{"formula": "ordered Sc0.6In0.4N", "sg": "Immm, #71", "xc": "PBEsol", "remark": "doubtful", "direction-averaged optical dielectric constant": 9.892, "directionally averaged long-wavelength refractive index": 3.145}